| formula | symmetry | theory | ΔE$_f$ [eV/atom] |
|---|---|---|---|
| Y$_5$ZnGa$_2$ intermetallic | #140 | r²SCAN | -0.5 |
| La$_2$Ni$_3$RuGa$_4$ intermetallic | #115 | r²SCAN | -0.6 |
| MnPa$_6$Br$_{15}$ (manganese protactinium bromide) | #229 | r²SCAN+U+rVV10 | -1.3 |
| La$_4$ScIn$_3$ intermetallic | #139 | r²SCAN | -0.4 |